Simulation summary

HfTaB2 (space group Pmmn, No. 59), non-spin-polarized by r2SCAN => density 13.17 g/cm³, cohesive energy 7.49 eV/atom, states at Fermi level 0.459 per eV per atom